crystal, symmetry, method, remark, ΔHf [eV/atom]
ruthenium zinc nitride Ru3ZnN, "Pm-3m, No. 221", DFT-PBE, -, 0.14
Hf2SnGeO8, Cmm2, WC, -, -2.65
potassium lanthanum niobium oxide KLaNb2O6, "P4/mmm, No. 123", DFT-PBE, -, -2.77
PtNiSi, I-4m2, rSCAN, doubtful: it includes the strain energy of another functional's geometry, -0.60
Pb2Si2CGe3, "Cmm2, No. 35", DFT-PBE, doubtful: it includes the strain energy of another functional's geometry, 0.47
Cs2SnBr3I3, "Fmm2, No. 42", PET-MAD-S 1.6 (machine-learned potential), -, -1.40
P5I2, "R-3m, No. 166", PBE+D3(BJ), -, 0.15
C14 ScMn2, "P6_3/mmc, No. 194", DFT (LDA), -, -0.20
ordered Hf0.5Zr0.5N, "P4mm, No. 99", WC, doubtful: it includes the strain energy of another functional's geometry, -1.94
quaternary Heusler VMnCoAl, -, DFT-PBE, -, -0.40
PtSi5C5Sn, "P3m1, No. 156", DFT-PBEsol, -, 0.01
intermetallic Pd5Pb3, "Pbam, No. 55", DFT-PBE, -, -0.19